Simulation summary

CaCdB2O5 [Pc] (pair: Ca Cd) was studied in a learned potential, where its energy above the parent crystal of the most favorable other chemical ordering, from a machine-learning interatomic potential in cells optimized by it and not by DFT (smallest cells, or any if clearly below the parent) equals 8 meV/atom.